Simulation summary

formula  symmetry  functional  mean density of states in a window of roughly ±0.2 eV centred on EF [states/eV per atom]
W2In2BC  Amm2  GGA-PBE  0.466